DFT results

At the GGA-PBE level, the Ni3Fe(100) surface (space group I4/mmm) (7.1 Å film) shows a surface energy of 2.28 J/m2.
According to WC, the aluminum(001) surface (space group Fm-3m) (10.0 Å film) (remark: doubtful: it includes the strain energy of another functional's geometry) has a surface energy of 1.06 J/m2. In the lab, Al (Fm-3m) shows a mean surface energy of 0.98 J/m² (solid-vapor surface).
According to r²SCAN+rVV10, the magnesium sulphide(10-10) surface (space group P6_3mc) (3.5 Å film) (remark: doubtful: it includes the strain energy of another functional's geometry) has a surface energy of 0.91 J/m2.
At the r²SCAN level, the OsPt4(10-11) surface (space group R-3m) (9.5 Å film) (remark: doubtful: it includes the strain energy of another functional's geometry) shows a surface energy of 2.16 J/m2.
At the r²SCAN+D3(BJ) level, the GaAl2P2As(010) surface (space group Imm2) (5.9 Å film) shows a surface energy of 1.14 J/m2.
At the GGA-PBEsol level, the (001) surface of pyrite-type NiS2 (space group Pa-3) (11.0 Å film) shows a surface energy of 0.34 J/m2.
According to GGA-PBEsol, the BaPbSn2S4(010) surface (space group C2/m) (6.3 Å film) has a surface energy of 0.53 J/m2.
According to GGA-PBE, the K4ZnP2(11-20) surface (space group R-3m) (8.5 Å film) has a surface energy of 0.31 J/m2.
According to r²SCAN, the CsCl-type ruthenium aluminide(110) surface (8.4 Å film) (remark: doubtful: it includes the strain energy of another functional's geometry) has a surface energy of 2.40 J/m2.
According to r²SCAN, the Si2CGe(11-20) surface (space group P3m1) (5.1 Å film) has a surface energy of 0.76 J/m2.
At the GGA-PBEsol level, the ordered Zr0.5Ti0.5Si(010) surface (space group P2_1/m) (3.7 Å film) shows a surface energy of 2.09 J/m2.
According to GGA-PBE, the InAlNSb(11-20) surface (space group P3m1) (7.8 Å film) (remark: doubtful: it includes the strain energy of another functional's geometry) has a surface energy of 0.11 J/m2.